crystal, space group, case, functional, remark, result
gas-phase ion-pair dissociation e⁻ + NbFCl → NbCl⁺ + F⁻ + e⁻, -, -, ωB97M-V//ωB97X-D3(BJ), not checked against measurements, thermochemical reaction threshold ΔE(0 K) 10.27 eV
elementary step TiI4* + AlI2* → AlI3* + TiI3* on the Al-terminated (110) surface of γ-TiAl, -, -, r2SCAN+rVV10//rev-vdW-DF2, "the same calculation in rev-vdW-DF2 missed its lab check; the energy of spin polarization is rev-vdW-DF2's; an adsorbed state has a lower form, perhaps behind a barrier; the path may rise further; a lower minimum lies just before the saddle; only an estimate, as no saddle converged; the slab's lower magnetic state isn't used; a reactant or product has no intact minimum; further bonds break past the saddle", reaction barrier referenced to the separately adsorbed reactants 0.03 eV
N site occupied by O in a stack of amorphous Al2O3 between two TiN(001) contacts with an extra 5.2 O per nm², -, "outermost electrode layer at interface 1, site coordinated by 5 Ti, 8.6×10¹³ cm⁻²", GGA-PBEsol, one site in one model; not checked against measurements, formation energy with the electron reservoir at the electrode Fermi level and O2 and N2 molecules as the atomic reservoirs -2.37 eV
aqueous complexation reaction [CoF2(H2O)4]⁺ + F⁻ = [CoF3(H2O)3]⁰ + H2O, -, -, r2SCAN-D4/SMD//B3LYP-D4 with 12 explicit outer waters, the same calculation in ωB97M-V/SMD missed its lab check; the method's mean absolute error on like measurements is 1.9 log units, log10 of the stability constant at 25 °C 2.0
"surface reaction CH3NC(CH3)NCH_ads → CH3NC(CH3)N_ads + CH_ads on RuAl(100), Al termination", -, -, RPBE//rev-vdW-DF2, not checked against measurements; the program warned about an electronic state, ΔE_r (each adsorbed species calculated separately) -0.37 eV
the reaction CHCCHCHCO* → CCHCHCO* + CH* on Mo(110), -, -, optB88-vdW//rev-vdW-DF2, not checked against measurements, ΔE_r (each adsorbed species calculated separately) -0.17 eV
gaseous Cu(acac)2, -, name: bis(acetylacetonato)copper, binary-encounter-Bethe (BEB) theory on Hartree-Fock orbitals with an ωB97M-V threshold, not checked against measurements; Hartree-Fock's electronic state may differ from DFT's, total electron-impact ionization cross section Q_ion(70 eV) 29.0 Å²; total electron-impact ionization cross section Q_ion(100 eV) 29.3 Å²; total electron-impact ionization cross section Q_ion(200 eV) 24.6 Å²; total electron-impact ionization cross section Q_ion(500 eV) 15.3 Å²; total electron-impact ionization cross section Q_ion(1000 eV) 9.50 Å²
free-standing monolayer 1H-MoS2 with one S vacancy in the upper face, -, in a periodic sheet of 80 atoms, r2SCAN+rVV10, -, theoretical gap between the filled and empty levels at Γ 1.26 eV
polar orthorhombic (Pca21) HfO2 with Sc on 12.5% of the cation sites and compensating vacancies on 3.12% of the O sites, -, "(111) film at 0% biaxial strain, one quasi-random Hf28Sc4O62 cell", r²SCAN, not checked against measurements, "average low-frequency dielectric constant at constant strain 22.0; film k value (static, out-of-plane, fixed strain) 21.6; direction-averaged optical permittivity 4.64; static dielectric constant along the long a axis at fixed strain 19.6; static relative permittivity ε_r along the b axis at constant strain 22.2; static dielectric constant along the polar c axis at fixed strain 24.2"
table salt (NaCl), Fm-3m, "(1 1 1) facet, relaxed 1×1 slab with Na and Cl terminations, thickness 16.2 Å, interlayer spacing at the cut 1.62 Å, Na-terminated side, Cl at a depth of 1.45 Å from the outermost atom", r²SCAN, may depend on the slab's thickness, z − z_bulk (z along the outward surface normal) 0.26 Å; lateral displacement relative to the bulk-terminated position 0.00 Å; net Bader charge -1.01 e; nearest Cl–Na separation 2.708 Å; atomic magnetic moment 0.00 μ_B
CHFBr + H channel of gas-phase CH2FBr dissociation, -, -, r2SCAN-D4//ωB97X-D3(BJ), not checked against measurements, bond dissociation energy (BDE) at 0 K 3.98 eV
low-density amorphous InGaZnO4 (5.53 g/cm³), -, "In atom (bonded to 6 O at 2.07 to 2.65 Å), sample 6, generated by quenching, no defect introduced", LAK on r2SCAN geometries, "such values missed their lab check, which had only other elements; a learned potential made the glass", QCC C_Q for In-115 327 MHz
diamond cubic elemental silicon, -, "Au substitutional neighboring a F interstitial, net spin moment: 2 μB for charge 0, 1 μB for charge -1", HSE, it has rearranged away from the named sites; the spin is unsure, mass-weighted displacement ΔQ between charge states 0 and -1 7.10 amu^½ Å; maximum atomic displacement between charge states 0 and -1 0.78 Å
bixbyite indium sesquioxide, -, "substitutional N on the O site neighboring substitutional Si on the In site, charge +3, C1 symmetry, local vibrational mode: the highest of 6, mainly a stretch of O-N", r²SCAN, -, kinetic energy distribution (KED) fraction for the N atom in the defect 0.54; fraction of the mode's kinetic energy on one O atom 1.37 Å from the defect N atom 0.44; vibration angle of the defect's N atom from a ⟨111⟩ direction 6 °
F⁻ attack on a GeH2(OH)-SiH3 cluster representing SiGe with Ge–Si bond rupture in aqueous medium, -, "plus 3 explicit H2O, etchant conc. 1 M, proceeding associatively", PBE0-D3(BJ)/SMD//B3LYP-D4, this method missed its lab check, "complexation free energy at 25 °C (reactant complex minus separated reactants) 25.8 kJ/mol; ΔG(INT1, adduct) at 25 °C relative to separated reactants 48.1 kJ/mol; Gibbs energy of the 2nd intermediate with respect to the infinitely separated reactants at 25 °C (bond ruptured, new group attached to the centre) 128.7 kJ/mol; relative Gibbs energy of IM3 at 25 °C (bond broken, new group bound to the center, separated reactants = 0) 132.5 kJ/mol; G_rel of the 4th TS (H transfer, 25 °C, zero at separated reactants) 136.5 kJ/mol; Gibbs energy ΔG of the post-reactive complex relative to the reactants at infinite separation (25 °C) 35.6 kJ/mol"
gas-phase dissociative ionization e⁻ + SeHPh → SeH⁺ + Ph + 2 e⁻, -, -, ωB97M-V//ωB97X-D3(BJ), not checked against measurements, thermochemical reaction threshold ΔE(0 K) 12.91 eV
"4H-SiC(0001), with one OH on each top Si atom", -, "etch step (*C)3Si(OH) + HF(g) + H2O(g) → (*C)3SiF + H2O(g) + H2O(g) (HF replacing OH, with H2O as the proton's relay), 0.98 nm² cell", r2SCAN+rVV10, on the hexagonally stacked one of this polytype's two terraces, zero-point vibrational energy (ZPVE) correction to the barrier height from the adsorbed state 0.01 eV; ΔZPE (separated reactants → TS) 0.18 eV; zero-point energy correction to the co-adsorption energy of the two reactant molecules 0.18 eV; zero-point energy correction to the reaction energy from separated reactants to separated products 0.00 eV
HF-mediated Si–O bond hydrolysis in SiF3–OSiH3 (SiO2 cluster model) in water, -, "plus 3 explicit H2O, etchant conc. 1 M, proceeding associatively", ωB97M-V/SMD//B3LYP-D4, this method missed its lab check, "complexation free energy at 25 °C (reactant complex minus separated reactants) 26.0 kJ/mol; relative Gibbs energy of TS1 (Si-O formation, 25 °C, separated reactants taken as zero) 37.4 kJ/mol; ΔG(INT1, adduct) at 25 °C relative to separated reactants 15.6 kJ/mol; relative Gibbs energy of TS2 (2 H transfers, 25 °C, separated reactants = 0) 26.3 kJ/mol; ΔG of the second intermediate vs. separated reactants (adduct, 25 °C) 16.6 kJ/mol; ΔG(separated reactants → adduct IM3) at 25 °C 35.8 kJ/mol"
gas-phase reaction SiCl2I2 → SiCl2 + I2, -, -, RPBE//PBE0-D3(BJ), not checked against measurements, enthalpy of reaction at 298 K 230.8 kJ/mol
C, Fd-3m, "O on C's site, charge -1, spin 1/2, about Cs symmetry, nucleus: C with 4 C at 1.47 to 1.55 Å, 1.47 Å from the atom with the most spin, mean of 2 alike", HSE, -, A_iso(¹³C) -24.8 MHz; axial component b of the carbon-13 hyperfine tensor (A∥ = a + 2b) 0.97 MHz; local spin population from Voronoi analysis -0.006 electrons; local s-channel spin population (PAW-sphere projection) -0.004 electrons; spin-up minus spin-down p occupation in the atom's PAW sphere -0.016 electrons
ZrSi2, Cmcm, "r2SCAN structure, axes c < a < b", r2SCAN+SOC, -, Sharvin conductance per unit area through the (111) plane 0.340 ×10¹⁵ S/m²
gaseous isopropylamine (iPrNH2), -, "C atom (bonded to 3 H and C; one of 2 alike), one molecule in free space", PBEsol ΔSCF on r2SCAN+rVV10 geometries, -, "E_B(C 1s) (E_vac = 0, calibrated to one experimental line) 290.48 eV; XPS chemical shift of C 1s vs. C bonded to 4 H in CH4(g) -0.36 eV"
a-SiO2 (4.1 OH/nm²), -, "inhibitor layer of butanethiol (bound by BuSH + OH* → C4H9S* + H2O), 1.45 nm² of surface per supercell", r2SCAN+rVV10, this method missed its lab check on layers' densities and losses; one patch of a glass that a learned potential made; the full layer is unfavourable at 200 °C and 100 Pa; the slab has a lower form; this layer may not form, coverage-dependent reaction energy per added molecule (2.8 to 3.4 molecules per nm²) 0.73 eV; coverage-dependent reaction energy per added molecule (3.4 to 4.1 molecules per nm²) 1.15 eV
otherwise H-terminated Si(001)-(2×1), -, "reaction Si2H6(g) → Si2H5* + H* (dissociative adsorption) at the two atoms of one dimer (bare Ge and bare Ge), slab model with a 2.36 nm² lateral cell", HSE06-D3(BJ)//r2SCAN+rVV10, not checked against measurements, "adsorption energy before reaction, E(adsorbed) − E(separated) -0.58 eV; energy of the product relative to the separated reactants -2.05 eV"